Computed values

When Cs3FeO5 (I4/mcm) is calculated with r2SCAN+U, the heat of formation is -1.30 eV/atom.

We ran GGA-PBE on U₄Al₂C₃ (P4/mmm) and found that its heat of formation is -0.06 eV/atom.